At the DFT-LDA level, (Mg, Zr) co-doped layered hexagonal AlN with 8.33% Mg and 8.33% Zr on the cation sites, layers held flat (clamped to the wurtzite phase's (0001) plane at -1% biaxial strain, one quasi-random Al40Mg4Zr4N48 cell) (remark: not checked against measurements) shows an energy relative to the wurtzite film of 364.8 meV per formula unit.